DFT results

1. cubic Ba₂ZnSeO₆ (space group Fm3̄m), (001)-plane biaxial strain: +2.4%: HSE06 hybrid DFT calculated band gap 1.48 eV
2. tetragonal ordered In₀.₂₅Ga₀.₅Al₀.₂₅As (space group P4̄2m): HSE06 hybrid DFT calculated band gap 1.25 eV